Computed values

At the r2SCAN level, Ir on Zn's site in wurtzite ZnO [P63mc] shows a shortest Ir–O separation, defect charge 0 of 2.04 Å and a Δr(Ir) from the lattice site, q = 0 of 0.46 Å. According to DD-r²SCAN, the vacancy–H complex (V$_\text{Al}$–H$_\text{i}$) in θ-Al$_2$O$_3$ [C2/m, No. 12] (charge-state-specific ground-state geometry) (remark: not checked against measurements) has a V$_{rel}$ (q = 0) of -0.7 Å3. According to r²SCAN+rVV10, the reaction HF(g) → HF(surface, split or whole) on restructured hexagonal La$_2$O$_3$(0001) surface, hydroxylated with OH groups, onto which 3.3 HF per nm² have been adsorbed (in-plane supercell area: 1.20 nm2) (remark: not checked against measurements; a rebuilt layer, which a real surface needn't reach) has a ΔE$_r$ averaged over coverage from 0 to this value of -2.12 eV and an interval-averaged reaction energy (coverage from 1.7/nm² to the current coverage) of -2.25 eV. At the r²SCAN+rVV10 level, a short-circuited thin-film capacitor of (001)-oriented P4mm PbZr$_{0.5}$Ti$_{0.5}$O$_3$ contacted by the IrO$_2$ planes of two SrIrO$_3$(001) electrodes (17 cation planes thick, ending in PbO, ordered alloy, cubic perovskite SrIrO3 strained to fit the film, abrupt single-domain model, at the interface that the polarization points away from) (remark: not checked against measurements) shows a N$_{contacts}$/A for O(film)–Ir(electrode) of 6.3 per nm², a minimum O(film)–Ir(electrode) interatomic distance d$_{min}$ of 1.89 Å and an average contact length d$_{avg}$ from oxygen in the film to iridium in the electrode of 1.92 Å. At the RPBE//rev-vdW-DF2 level, SiF$_2$* → SiF* + F* on W(110) (remark: not checked against measurements) shows a ΔE$_{rxn}$ (species adsorbed separately) of -0.37 eV. At the HSE06 (partly with r²SCAN force constants) + T-matrix and Boltzmann transport level, Zr on C's site in 4H-SiC [P63mc] (4H polytype, quasi-cubic (k) C site, charge +1, 1 unpaired electron, Zr relaxed off the site, no free-carrier scattering, averaged over directions) (remark: the same calculation in r2SCAN missed its lab check on dopants that give free carriers; the defect's scattering is probably a little low; leaves out scattering by the defect's spin or reorientation; from a small supercell, whose images affect the defect strongly) shows a defect concentration giving Δκ$_L$/κ$_L$,0 = −10% at 300 K of 1.2e+18 cm⁻³ and a defect concentration giving Δκ$_L$/κ$_L$,0 = −50% at 300 K of 2.4e+19 cm⁻³. According to ωB97X-D3(BJ), gaseous TiCl2(NH2)2⁺ (doublet, cation of: diamidodichlorotitanium) has a zero-point vibrational energy (ZPVE) of 1.430 eV. According to PBEsol + dilute-defect thermodynamics, Al vacancy in Ru2Al3 [I4/mmm] (site of multiplicity 2 and symmetry 4/mmm) (remark: the same calculation in r2SCAN missed its lab check on diffusion in compounds; uses lower magnetic states in which it wasn't relaxed) has an effective formation energy at 300 °C in the stoichiometric crystal of 3.66 eV, an effective formation energy at 300 °C with 0.2 at.% excess Al of 4.39 eV and an effective formation energy at 300 °C with 0.2 at.% excess Ru of 2.92 eV. At the optB88-vdW//rev-vdW-DF2 level, a (112)-oriented surface of Al$_2$Cu [I4/mcm, No. 140] (outer planes as cut: Al2Cu2/Al/Al/Al2Cu2 at depths of 0.0/0.7/1.4/2.1 Å, axes: 6.0 × 6.0 × 4.9 Å) (remark: not checked against measurements) shows a work function φ of 4.70 eV. According to r2SCAN, the Si_Al substitutional defect at the Al$_3$Sc(111)/Ti(0001) coincidence-lattice interface (occupying the Al lattice site 1.2 Å from the boundary plane, 0.87 nm² of interface per impurity atom, 1:4 surface cell coincidence, in-plane misorientation 0°, Ti slab strained by -1.6% and -1.6%) (remark: not checked against measurements; an idealized interface, with no sites tried inside the Ti; a lower structure may exist; a lower, rearranged form isn't counted) has an energy change on moving the solute from a substitutional site in bulk Al$_3$Sc to the segregation site of -0.49 eV. At the HSEsol level, a Na-on-Ga substitution in β-Ga$_2$O$_3$ [C2/m, No. 12] (charge-state-specific ground-state geometry) (remark: not checked against measurements) shows a defect relaxation volume in charge state -1 at E$_F$ = E$_{VBM}$ of 8.5 Å3 and a relaxation volume (charge state -1, electron reservoir at the CBM) of 1.4 Å3. At the optB88-vdW//r²SCAN+rVV10 level, the reaction O-H* + Hf(OtBu)4 → O-Hf(OtBu)3* + tBuOH (Hf(OtBu)4 = tetrakis(tert-butoxo)hafnium) at a full inhibitor layer of acetylacetone (enol) (bound by Hacac + OH* → C5H7O2* + H2O; 3.3 per nm²) on OH-terminated amorphous HfO$_2$ (6.7 OH nm⁻²) (1.19 nm² periodic slab model) (remark: not checked against measurements; from a constrained structure, not a true saddle; one patch of a glass that a learned potential made) shows a TS energy relative to separated reactants of 3.00 eV and a shift of the transition-state energy by the inhibitor, inhibited less uninhibited surface, each at its best site of 5.05 eV. According to r2SCAN, the H–O complex (H$_\text{i}$–O$_\text{i}$) in ZrHfO$_4$ [Pc, No. 7] (polar orthorhombic phase, Hf and Zr in alternate (001) planes, charge +1, at a 3-fold site of O, C1 symmetry, atom: the defect's O, with 1 O, 2 Zr and 1 Hf as neighbours) has a highest local vibrational mode (LVM) frequency with only this atom allowed to move of 723 1/cm, an Einstein wavenumber along the intermediate principal axis (all other atoms fixed) of 533 1/cm and a single-atom vibrational frequency in the softest direction with all other atoms frozen of 277 1/cm. At the PBEsol ΔSCF on r²SCAN geometries level, a Pt-on-Zr substitution in monoclinic ZrO$_2$ [P2$_1$/c, No. 14] (charge 0, atom: Pt with 6 O at 1.98 to 2.14 Å, part of the defect) (remark: such values missed their lab check, which had only other elements) shows a Pt 4f XPS chemical shift vs. Pt on the Zr site (q = -2) of 2.66 eV. At the r²SCAN ΔSCF on r²SCAN+rVV10 geometries level, an O atom (bonded to 2 H, and to Si of the surface; donating an H bond to O) of intact adsorbed H2O on dried amorphous SiO2, with strained, exposed Si and 1.4 free OH per nm² (coverage 0.69 per nm²) (remark: not checked against measurements; one small patch, and a learned potential made the glass; the surface is metastable, as it has a lower form; at best metastable, as a reacted form is lower) shows an O 1s core-level shift with respect to O bound to 2 H atoms in gaseous H$_2$O of 1.77 eV, an O 1s initial-state shift vs. O bound to 2 H in H$_2$O(g) of 3.44 eV and a final-state contribution to the O 1s core-level shift relative to O bonded to 2 H in gas-phase H$_2$O of -1.67 eV. According to ωB97M-V//ωB97X-D3(BJ), the gas-phase dissociation SeMe⁻ → Se + CH3⁻ (remark: not checked against measurements) has a dissociation energy at 0 K of 4.30 eV. At the scalar-relativistic ωB97M-V level, a neutral Co atom interacting with a neutral Cd atom in vacuum (lowest-lying state found, unrestricted orbitals) (remark: unlike r2SCAN's) shows a number of excess majority-spin electrons at a distance of 0.45 Å of 1. At the RPBE ΔSCF on r²SCAN+rVV10 geometries level, a C atom (bonded to 2 H, C and Si) of gaseous trimethoxy(propyl)silane (Si(nPr)(OMe)3) (isolated molecule) shows a C 1s ionization potential (IP, relative to vacuum, aligned to one experimental line) of 289.75 eV and a C 1s core-level shift with respect to C bound to 4 H atoms in gaseous CH$_4$ of -1.09 eV. At the r2SCAN level, an O atom (bonded to 1 In, 1 Ga and 1 Zn; 2.32 Å from the defect) at an O vacancy (charge +2; the missing O was bonded to 2 Ga and 1 Zn; nearest metals Ga at 1.8 Å, Zn at 2.0 Å, Ga at 2.7 Å, Zn at 3.0 Å and Zn at 3.5 Å) in amorphous 1:3:6 indium-gallium-zinc oxide (remark: such values missed their lab check; a learned potential made the glass; includes a lasting rearrangement of the glass) shows a ¹⁷O NMR quadrupolar coupling parameter C_Q of 4.88 MHz and a η$_Q$ of 0.83. At the r2SCAN level, an O atom (bonded to 1 In and 3 Zn; 3.42 Å from the defect) at interstitial H (charge -1; as a hydroxyl; nearest metals Zn at 2.0 Å, Zn at 2.2 Å, Zn at 2.6 Å, In at 2.6 Å and Zn at 2.7 Å) in indium zinc oxide (amorphous, 1 In per 3 Zn) (remark: such values missed their lab check; a learned potential made the glass; it may ionize in a larger cell; metals trap two of the electrons, and in HSE06 such forms are almost never as stable as charge +1) shows a ¹⁷O NMR quadrupolar coupling parameter C_Q of 3.39 MHz and a η$_Q$ of 0.22. At the r²SCAN+rVV10//rev-vdW-DF2 level, adsorbed SiH$_2$Cl on the silicon-terminated (210) surface of TiSi (indexed with b < c < a) (remark: the same calculation in rev-vdW-DF2 missed its lab check) shows a formation energy taking SiH$_4$(g), HCl(g) and H$_2$(g) as reference states of -1.95 eV. At the B2GP-PLYP-D3(BJ)//ωB97X-D3(BJ) level, the gas-phase dissociative electron attachment e⁻ + SeHBr → SeBr + H⁻ (remark: not checked against measurements) shows a thermochemical reaction threshold ΔE(0 K) of 2.37 eV. At the r2SCAN level, a Ga atom (bonded to 4 O; 2.60 Å from the defect) at interstitial H (charge -1; as a hydroxyl; nearest metals Ga at 2.3 Å, Zn at 2.5 Å, Ga at 2.6 Å, In at 2.8 Å and In at 2.8 Å) in amorphous 3:2:1 indium-gallium-zinc oxide (remark: not checked against measurements; a learned potential made the glass; metals trap two of the electrons, and in HSE06 such forms are almost never as stable as charge +1; includes a lasting rearrangement of the glass; without the cell's charged background, about 0.2 eV higher per unit of positive charge; with the core hole its sign may differ) shows an initial-state Ga 1s binding energy relative to the average for gallium in the defect-free film of 0.39 eV and a change in the atom's initial-state Ga 1s binding energy on introducing the defect of 0.27 eV. At the RPBE//rev-vdW-DF2 level, Me-amd adsorbed on Ni/Si-terminated NiSi(010) (axes b < a < c) (Me-amd: N,N'-dimethylacetamidinate) (remark: the same calculation in rev-vdW-DF2 missed its lab check) shows a formation energy taking CH$_4$(g), NH$_3$(g) and H$_2$(g) as reference states of 4.25 eV.